* Pt2Ag (P-3m1): r2SCAN+D4 formation energy from the elements 0.0 eV/atom
* ordered Zr0.25Ti0.75N (Cmmm, no. 65): r2SCAN meta-GGA formation energy from the elements -1.9 eV/atom